Q: What does DD-r2SCAN give for interstitial hafnium (Hf_i) in monoclinic HfO2 (in its lowest form at each charge) (remark: the supercell may bias an open shell's anisotropy; not checked against measurements)?
A: The min eig(Pij), elastic dipole tensor, q = +3, EF − E_VBM = 0 (positive for expansion) is 14.3 eV, the intermediate principal value of the force dipole tensor (elastic dipole, positive for dilation of the crystal) in the +3 charge state, EF at the valence band top is 26.4 eV and the most positive principal value of the elastic dipole tensor for charge state +3, Fermi level pinned at the VBM (positive for an expansive defect) is 30.6 eV.

Task: estimate the r²SCAN result for an osmium dopant on an aluminum site (Os_Al) in wurtzite AlN (in its lowest form at each charge) (remark: not checked against measurements).
Answer: min eig(Pij), elastic dipole tensor, q = +1, EF − E_VBM = 0 (positive for expansion) 4.4 eV, intermediate principal value of the force dipole tensor (elastic dipole, positive for dilation of the crystal) in the +1 charge state, EF at the valence band top 4.4 eV and most positive principal value of the elastic dipole tensor for charge state +1, Fermi level pinned at the VBM (positive for an expansive defect) 6.7 eV

Task: estimate the r²SCAN result for a carbon–vacancy defect pair (C_Si–V_Si) in diamond cubic Si (in its lowest form at each charge).
Answer: min eig(Pij), elastic dipole tensor, q = +1, EF − E_VBM = 0 (positive for expansion) -21.3 eV, intermediate principal value of the force dipole tensor (elastic dipole, positive for dilation of the crystal) in the +1 charge state, EF at the valence band top -21.3 eV and most positive principal value of the elastic dipole tensor for charge state +1, Fermi level pinned at the VBM (positive for an expansive defect) -0.6 eV

Task: estimate the r²SCAN result for a carbon–oxygen defect pair (C_i–O_i) in 4H-SiC (in its lowest form at each charge) (remark: not checked against measurements).
Answer: min eig(Pij), elastic dipole tensor, q = +1, EF − E_VBM = 0 (positive for expansion) 10.4 eV, intermediate principal value of the force dipole tensor (elastic dipole, positive for dilation of the crystal) in the +1 charge state, EF at the valence band top 16.5 eV and most positive principal value of the elastic dipole tensor for charge state +1, Fermi level pinned at the VBM (positive for an expansive defect) 52.9 eV